{"compound": "Pd₃SnO₈ (palladium tin oxide)", "space_group": "P2, no. 3", "method": "AMSET without the carriers' screening of phonons (r²SCAN's bands fitted to HSE06's, with spin-orbit coupling)", "electron mobility at 900 K (AMSET) [cm² V⁻¹ s⁻¹]": 11, "n-type PF_max at 900 K calculated with AMSET [μW/(cm K²)]": 21.4, "AMSET-predicted Seebeck coefficient α at 900 K for 10¹⁹ cm⁻³ electron doping [uV/K]": -500, "peak dimensionless figure of merit for electron carriers at 900 K with an assumed phonon thermal conductivity κph": 1.14, "AMSET-calculated n-type mobility at 900 K along the axis with the second-highest mobility [cm² V⁻¹ s⁻¹]": 12, "Fröhlich scattering rate for electrons in the pristine material at 900 K [per ps]": 90.3}
{"compound": "Ag₂MgGeTe₄", "space_group": "Pc, no. 7", "method": "AMSET without the carriers' screening of phonons (r²SCAN's bands fitted to HSE06's, with spin-orbit coupling)", "electron mobility at 900 K (AMSET) [cm² V⁻¹ s⁻¹]": 19, "AMSET-predicted Seebeck coefficient α at 900 K for 10¹⁹ cm⁻³ electron doping [uV/K]": -420, "AMSET-calculated n-type mobility at 900 K along the axis with the second-highest mobility [cm² V⁻¹ s⁻¹]": 20, "Fröhlich scattering rate for electrons in the pristine material at 900 K [per ps]": 102.7, "ratio of POP to total scattering rate for electrons in the pristine crystal at T = 900 K [%]": 80, "AMSET n-type conductivity at 900 K for n = 10¹⁹ cm⁻³ [S/cm]": 24}
{"compound": "Zn₂GeSe₄", "space_group": "I4̄2m, no. 121", "system": "temperature: 900, bands: hse06, carriers: electrons, doping: 19", "method": "AMSET without the carriers' screening of phonons (r²SCAN's bands fitted to HSE06's, with spin-orbit coupling)", "electron mobility at 900 K (AMSET) [cm² V⁻¹ s⁻¹]": 12, "AMSET-calculated n-type mobility at 900 K along the axis with the second-highest mobility [cm² V⁻¹ s⁻¹]": 14, "ratio of POP to total scattering rate for electrons in the pristine crystal at T = 900 K [%]": 93, "Fröhlich scattering rate for electrons in the pristine material at 900 K [per ps]": 214.8, "AMSET carrier mobility at an n-type doping level of 10¹⁹ cm⁻³ and T = 900 K [cm² V⁻¹ s⁻¹]": 10, "AMSET n-type conductivity at 900 K for n = 10¹⁹ cm⁻³ [S/cm]": 16}
{"compound": "Ag2InAlO4", "space_group": "P-3m1", "method": "AMSET without the carriers' screening of phonons (r²SCAN's bands fitted to HSE06's, with spin-orbit coupling)", "electron mobility at 900 K (AMSET) [cm² V⁻¹ s⁻¹]": 16, "n-type PF_max at 900 K calculated with AMSET [μW/(cm K²)]": 3.3, "AMSET-predicted Seebeck coefficient α at 900 K for 10¹⁹ cm⁻³ electron doping [uV/K]": -305, "peak dimensionless figure of merit for electron carriers at 900 K with an assumed phonon thermal conductivity κph": 0.25, "AMSET-calculated n-type mobility at 900 K along the axis with the second-highest mobility [cm² V⁻¹ s⁻¹]": 14, "Fröhlich scattering rate for electrons in the pristine material at 900 K [per ps]": 228.4}
{"compound": "2H-BaNiO₃", "system": "temperature: 900, bands: hse06, carriers: electrons, doping: 19", "method": "AMSET without the carriers' screening of phonons (r²SCAN's bands fitted to HSE06's, with spin-orbit coupling)", "electron mobility at 900 K (AMSET) [cm² V⁻¹ s⁻¹]": 0.0, "AMSET-calculated n-type mobility at 900 K along the axis with the second-highest mobility [cm² V⁻¹ s⁻¹]": 0.0, "ratio of POP to total scattering rate for electrons in the pristine crystal at T = 900 K [%]": 99, "Fröhlich scattering rate for electrons in the pristine material at 900 K [per ps]": 1551.6, "AMSET carrier mobility at an n-type doping level of 10¹⁹ cm⁻³ and T = 900 K [cm² V⁻¹ s⁻¹]": 0.0, "AMSET n-type conductivity at 900 K for n = 10¹⁹ cm⁻³ [S/cm]": 0.00}
{"compound": "CaMo2O4", "space_group": "P-1", "system": "temperature: 900, bands: hse06, carriers: electrons, doping: 19", "method": "AMSET without the carriers' screening of phonons (r²SCAN's bands fitted to HSE06's, with spin-orbit coupling)", "electron mobility at 900 K (AMSET) [cm² V⁻¹ s⁻¹]": 3, "AMSET-calculated n-type mobility at 900 K along the axis with the second-highest mobility [cm² V⁻¹ s⁻¹]": 1, "ratio of POP to total scattering rate for electrons in the pristine crystal at T = 900 K [%]": 96, "Fröhlich scattering rate for electrons in the pristine material at 900 K [per ps]": 283.7, "AMSET carrier mobility at an n-type doping level of 10¹⁹ cm⁻³ and T = 900 K [cm² V⁻¹ s⁻¹]": 3, "AMSET n-type conductivity at 900 K for n = 10¹⁹ cm⁻³ [S/cm]": 5}
{"compound": "Ba₃GaN₃ (barium gallium nitride)", "space_group": "P2₁/c, no. 14", "system": "temperature: 900, bands: hse06, carriers: electrons, doping: 19", "method": "AMSET without the carriers' screening of phonons (r²SCAN's bands fitted to HSE06's, with spin-orbit coupling)", "electron mobility at 900 K (AMSET) [cm² V⁻¹ s⁻¹]": 2, "AMSET-calculated n-type mobility at 900 K along the axis with the second-highest mobility [cm² V⁻¹ s⁻¹]": 2, "ratio of POP to total scattering rate for electrons in the pristine crystal at T = 900 K [%]": 96, "Fröhlich scattering rate for electrons in the pristine material at 900 K [per ps]": 651.0, "AMSET carrier mobility at an n-type doping level of 10¹⁹ cm⁻³ and T = 900 K [cm² V⁻¹ s⁻¹]": 2, "AMSET n-type conductivity at 900 K for n = 10¹⁹ cm⁻³ [S/cm]": 3}
{"compound": "KMo₂O₄ (potassium molybdenum oxide)", "space_group": "P1̄, no. 2", "system": "temperature: 900, bands: hse06, carriers: electrons, doping: 19", "method": "AMSET without the carriers' screening of phonons (r²SCAN's bands fitted to HSE06's, with spin-orbit coupling)", "electron mobility at 900 K (AMSET) [cm² V⁻¹ s⁻¹]": 1, "AMSET-calculated n-type mobility at 900 K along the axis with the second-highest mobility [cm² V⁻¹ s⁻¹]": 0.0, "ratio of POP to total scattering rate for electrons in the pristine crystal at T = 900 K [%]": 95, "Fröhlich scattering rate for electrons in the pristine material at 900 K [per ps]": 720.3, "AMSET carrier mobility at an n-type doping level of 10¹⁹ cm⁻³ and T = 900 K [cm² V⁻¹ s⁻¹]": 1, "AMSET n-type conductivity at 900 K for n = 10¹⁹ cm⁻³ [S/cm]": 1}
{"compound": "Ag₂AuSn₅P₆ (silver gold tin phosphide)", "space_group": "I4̄2m, no. 121", "system": "temperature: 900, bands: hse06, carriers: electrons, doping: 19", "method": "AMSET without the carriers' screening of phonons (r²SCAN's bands fitted to HSE06's, with spin-orbit coupling)", "electron mobility at 900 K (AMSET) [cm² V⁻¹ s⁻¹]": 67, "AMSET-calculated n-type mobility at 900 K along the axis with the second-highest mobility [cm² V⁻¹ s⁻¹]": 64, "ratio of POP to total scattering rate for electrons in the pristine crystal at T = 900 K [%]": 90, "Fröhlich scattering rate for electrons in the pristine material at 900 K [per ps]": 55.6, "AMSET carrier mobility at an n-type doping level of 10¹⁹ cm⁻³ and T = 900 K [cm² V⁻¹ s⁻¹]": 55, "AMSET n-type conductivity at 900 K for n = 10¹⁹ cm⁻³ [S/cm]": 89}
{"compound": "KInSiTe4", "space_group": "I222", "system": "temperature: 900, bands: hse06, carriers: electrons, doping: 19", "method": "AMSET without the carriers' screening of phonons (r²SCAN's bands fitted to HSE06's, with spin-orbit coupling)", "electron mobility at 900 K (AMSET) [cm² V⁻¹ s⁻¹]": 15, "AMSET-calculated n-type mobility at 900 K along the axis with the second-highest mobility [cm² V⁻¹ s⁻¹]": 15, "ratio of POP to total scattering rate for electrons in the pristine crystal at T = 900 K [%]": 95, "Fröhlich scattering rate for electrons in the pristine material at 900 K [per ps]": 254.0, "AMSET carrier mobility at an n-type doping level of 10¹⁹ cm⁻³ and T = 900 K [cm² V⁻¹ s⁻¹]": 14, "AMSET n-type conductivity at 900 K for n = 10¹⁹ cm⁻³ [S/cm]": 23}
{"compound": "Zn₂Te₃O₈", "space_group": "C2/c, no. 15", "system": "temperature: 900, bands: hse06, carriers: electrons, doping: 19", "method": "AMSET without the carriers' screening of phonons (r²SCAN's bands fitted to HSE06's, with spin-orbit coupling)", "electron mobility at 900 K (AMSET) [cm² V⁻¹ s⁻¹]": 1, "AMSET-calculated n-type mobility at 900 K along the axis with the second-highest mobility [cm² V⁻¹ s⁻¹]": 0.0, "ratio of POP to total scattering rate for electrons in the pristine crystal at T = 900 K [%]": 97, "Fröhlich scattering rate for electrons in the pristine material at 900 K [per ps]": 1122.0, "AMSET carrier mobility at an n-type doping level of 10¹⁹ cm⁻³ and T = 900 K [cm² V⁻¹ s⁻¹]": 1, "AMSET n-type conductivity at 900 K for n = 10¹⁹ cm⁻³ [S/cm]": 1}
{"compound": "In₁₆O₁₇ (indium oxide)", "space_group": "Cm, no. 8", "system": "temperature: 900, bands: hse06, carriers: electrons, doping: 19", "method": "AMSET without the carriers' screening of phonons (r²SCAN's bands fitted to HSE06's, with spin-orbit coupling)", "electron mobility at 900 K (AMSET) [cm² V⁻¹ s⁻¹]": 27, "AMSET-calculated n-type mobility at 900 K along the axis with the second-highest mobility [cm² V⁻¹ s⁻¹]": 20, "ratio of POP to total scattering rate for electrons in the pristine crystal at T = 900 K [%]": 97, "Fröhlich scattering rate for electrons in the pristine material at 900 K [per ps]": 261.0, "AMSET carrier mobility at an n-type doping level of 10¹⁹ cm⁻³ and T = 900 K [cm² V⁻¹ s⁻¹]": 24, "AMSET n-type conductivity at 900 K for n = 10¹⁹ cm⁻³ [S/cm]": 39}
{"compound": "KBaBiUO₇", "space_group": "Imma, no. 74", "system": "temperature: 900, bands: hse06, carriers: electrons, doping: 19", "method": "AMSET without the carriers' screening of phonons (r²SCAN's bands fitted to HSE06's, with spin-orbit coupling)", "electron mobility at 900 K (AMSET) [cm² V⁻¹ s⁻¹]": 1, "AMSET-calculated n-type mobility at 900 K along the axis with the second-highest mobility [cm² V⁻¹ s⁻¹]": 0.0, "ratio of POP to total scattering rate for electrons in the pristine crystal at T = 900 K [%]": 94, "Fröhlich scattering rate for electrons in the pristine material at 900 K [per ps]": 978.3, "AMSET carrier mobility at an n-type doping level of 10¹⁹ cm⁻³ and T = 900 K [cm² V⁻¹ s⁻¹]": 1, "AMSET n-type conductivity at 900 K for n = 10¹⁹ cm⁻³ [S/cm]": 1}
{"compound": "RbBaYWO₆", "space_group": "F4̄3m, no. 216", "system": "temperature: 900, bands: hse06, carriers: electrons, doping: 19", "method": "AMSET without the carriers' screening of phonons (r²SCAN's bands fitted to HSE06's, with spin-orbit coupling)", "electron mobility at 900 K (AMSET) [cm² V⁻¹ s⁻¹]": 3, "AMSET-calculated n-type mobility at 900 K along the axis with the second-highest mobility [cm² V⁻¹ s⁻¹]": 3, "ratio of POP to total scattering rate for electrons in the pristine crystal at T = 900 K [%]": 99, "Fröhlich scattering rate for electrons in the pristine material at 900 K [per ps]": 755.3, "AMSET carrier mobility at an n-type doping level of 10¹⁹ cm⁻³ and T = 900 K [cm² V⁻¹ s⁻¹]": 3, "AMSET n-type conductivity at 900 K for n = 10¹⁹ cm⁻³ [S/cm]": 5}
{"compound": "Cu₂MoO₄ (copper molybdenum oxide)", "space_group": "P2/c, no. 13", "system": "temperature: 900, bands: hse06, carriers: electrons, doping: 19", "method": "AMSET without the carriers' screening of phonons (r²SCAN's bands fitted to HSE06's, with spin-orbit coupling)", "electron mobility at 900 K (AMSET) [cm² V⁻¹ s⁻¹]": 1, "AMSET-calculated n-type mobility at 900 K along the axis with the second-highest mobility [cm² V⁻¹ s⁻¹]": 1, "ratio of POP to total scattering rate for electrons in the pristine crystal at T = 900 K [%]": 92, "Fröhlich scattering rate for electrons in the pristine material at 900 K [per ps]": 369.3, "AMSET carrier mobility at an n-type doping level of 10¹⁹ cm⁻³ and T = 900 K [cm² V⁻¹ s⁻¹]": 1, "AMSET n-type conductivity at 900 K for n = 10¹⁹ cm⁻³ [S/cm]": 2}
{"compound": "Al₅C₃N", "space_group": "P6₃/mmc, no. 194", "method": "AMSET without the carriers' screening of phonons (r²SCAN's bands fitted to HSE06's, with spin-orbit coupling)", "electron mobility at 900 K (AMSET) [cm² V⁻¹ s⁻¹]": 22, "n-type PF_max at 900 K calculated with AMSET [μW/(cm K²)]": 12.3, "AMSET-predicted Seebeck coefficient α at 900 K for 10¹⁹ cm⁻³ electron doping [uV/K]": -384, "peak dimensionless figure of merit for electron carriers at 900 K with an assumed phonon thermal conductivity κph": 0.70, "AMSET-calculated n-type mobility at 900 K along the axis with the second-highest mobility [cm² V⁻¹ s⁻¹]": 27, "Fröhlich scattering rate for electrons in the pristine material at 900 K [per ps]": 192.9}
{"compound": "Se2S", "space_group": "P21/c", "system": "temperature: 900, bands: hse06, carriers: electrons, doping: 19", "method": "AMSET without the carriers' screening of phonons (r²SCAN's bands fitted to HSE06's, with spin-orbit coupling)", "electron mobility at 900 K (AMSET) [cm² V⁻¹ s⁻¹]": 2, "AMSET-calculated n-type mobility at 900 K along the axis with the second-highest mobility [cm² V⁻¹ s⁻¹]": 1, "ratio of POP to total scattering rate for electrons in the pristine crystal at T = 900 K [%]": 83, "Fröhlich scattering rate for electrons in the pristine material at 900 K [per ps]": 388.4, "AMSET carrier mobility at an n-type doping level of 10¹⁹ cm⁻³ and T = 900 K [cm² V⁻¹ s⁻¹]": 2, "AMSET n-type conductivity at 900 K for n = 10¹⁹ cm⁻³ [S/cm]": 3}
{"compound": "In₆TeO₁₂", "space_group": "R3̄, no. 148", "system": "temperature: 900, bands: hse06, carriers: electrons, doping: 19", "method": "AMSET without the carriers' screening of phonons (r²SCAN's bands fitted to HSE06's, with spin-orbit coupling)", "electron mobility at 900 K (AMSET) [cm² V⁻¹ s⁻¹]": 21, "AMSET-calculated n-type mobility at 900 K along the axis with the second-highest mobility [cm² V⁻¹ s⁻¹]": 21, "ratio of POP to total scattering rate for electrons in the pristine crystal at T = 900 K [%]": 99, "Fröhlich scattering rate for electrons in the pristine material at 900 K [per ps]": 335.4, "AMSET carrier mobility at an n-type doping level of 10¹⁹ cm⁻³ and T = 900 K [cm² V⁻¹ s⁻¹]": 19, "AMSET n-type conductivity at 900 K for n = 10¹⁹ cm⁻³ [S/cm]": 31}
{"compound": "Na₆LaSb₃ (sodium lanthanum antimonide)", "space_group": "R3̄m, no. 166", "system": "temperature: 900, bands: hse06, carriers: electrons, doping: 19", "method": "AMSET without the carriers' screening of phonons (r²SCAN's bands fitted to HSE06's, with spin-orbit coupling)", "electron mobility at 900 K (AMSET) [cm² V⁻¹ s⁻¹]": 7, "AMSET-calculated n-type mobility at 900 K along the axis with the second-highest mobility [cm² V⁻¹ s⁻¹]": 9, "ratio of POP to total scattering rate for electrons in the pristine crystal at T = 900 K [%]": 97, "Fröhlich scattering rate for electrons in the pristine material at 900 K [per ps]": 409.7, "AMSET carrier mobility at an n-type doping level of 10¹⁹ cm⁻³ and T = 900 K [cm² V⁻¹ s⁻¹]": 6, "AMSET n-type conductivity at 900 K for n = 10¹⁹ cm⁻³ [S/cm]": 10}
{"compound": "AgScTe₂ (silver scandium telluride)", "space_group": "C2/m, no. 12", "method": "AMSET without the carriers' screening of phonons (r²SCAN's bands fitted to HSE06's, with spin-orbit coupling)", "electron mobility at 900 K (AMSET) [cm² V⁻¹ s⁻¹]": 10, "n-type PF_max at 900 K calculated with AMSET [μW/(cm K²)]": 21.9, "AMSET-predicted Seebeck coefficient α at 900 K for 10¹⁹ cm⁻³ electron doping [uV/K]": -471, "peak dimensionless figure of merit for electron carriers at 900 K with an assumed phonon thermal conductivity κph": 1.10, "AMSET-calculated n-type mobility at 900 K along the axis with the second-highest mobility [cm² V⁻¹ s⁻¹]": 10, "Fröhlich scattering rate for electrons in the pristine material at 900 K [per ps]": 213.5}
{"compound": "PbCu2O2", "space_group": "C2/c", "system": "temperature: 900, bands: hse06, carriers: electrons, doping: 19", "method": "AMSET without the carriers' screening of phonons (r²SCAN's bands fitted to HSE06's, with spin-orbit coupling)", "electron mobility at 900 K (AMSET) [cm² V⁻¹ s⁻¹]": 12, "AMSET-calculated n-type mobility at 900 K along the axis with the second-highest mobility [cm² V⁻¹ s⁻¹]": 12, "ratio of POP to total scattering rate for electrons in the pristine crystal at T = 900 K [%]": 99, "Fröhlich scattering rate for electrons in the pristine material at 900 K [per ps]": 296.6, "AMSET carrier mobility at an n-type doping level of 10¹⁹ cm⁻³ and T = 900 K [cm² V⁻¹ s⁻¹]": 12, "AMSET n-type conductivity at 900 K for n = 10¹⁹ cm⁻³ [S/cm]": 19}
{"compound": "Cu₂ZnO₄ (copper zinc oxide)", "space_group": "I4₁/amd, no. 141", "method": "AMSET without the carriers' screening of phonons (r²SCAN's bands fitted to HSE06's, with spin-orbit coupling)", "electron mobility at 900 K (AMSET) [cm² V⁻¹ s⁻¹]": 5, "n-type PF_max at 900 K calculated with AMSET [μW/(cm K²)]": 25.1, "AMSET-predicted Seebeck coefficient α at 900 K for 10¹⁹ cm⁻³ electron doping [uV/K]": -594, "peak dimensionless figure of merit for electron carriers at 900 K with an assumed phonon thermal conductivity κph": 1.26, "AMSET-calculated n-type mobility at 900 K along the axis with the second-highest mobility [cm² V⁻¹ s⁻¹]": 7, "Fröhlich scattering rate for electrons in the pristine material at 900 K [per ps]": 253.1}
{"compound": "Mg₃BiSb₅ (magnesium bismuth antimonide)", "space_group": "I2₁2₁2₁, no. 24", "method": "AMSET without the carriers' screening of phonons (r²SCAN's bands fitted to HSE06's, with spin-orbit coupling)", "electron mobility at 900 K (AMSET) [cm² V⁻¹ s⁻¹]": 55, "n-type PF_max at 900 K calculated with AMSET [μW/(cm K²)]": 49.7, "AMSET-predicted Seebeck coefficient α at 900 K for 10¹⁹ cm⁻³ electron doping [uV/K]": -448, "peak dimensionless figure of merit for electron carriers at 900 K with an assumed phonon thermal conductivity κph": 2.12, "AMSET-calculated n-type mobility at 900 K along the axis with the second-highest mobility [cm² V⁻¹ s⁻¹]": 63, "Fröhlich scattering rate for electrons in the pristine material at 900 K [per ps]": 71.8}
{"compound": "Zn₂Ni₃O₈ (zinc nickel oxide)", "space_group": "C2/m, no. 12", "method": "AMSET without the carriers' screening of phonons (r²SCAN's bands fitted to HSE06's, with spin-orbit coupling)", "electron mobility at 900 K (AMSET) [cm² V⁻¹ s⁻¹]": 3, "n-type PF_max at 900 K calculated with AMSET [μW/(cm K²)]": 13.5, "AMSET-predicted Seebeck coefficient α at 900 K for 10¹⁹ cm⁻³ electron doping [uV/K]": -584, "peak dimensionless figure of merit for electron carriers at 900 K with an assumed phonon thermal conductivity κph": 0.89, "AMSET-calculated n-type mobility at 900 K along the axis with the second-highest mobility [cm² V⁻¹ s⁻¹]": 3, "Fröhlich scattering rate for electrons in the pristine material at 900 K [per ps]": 244.6}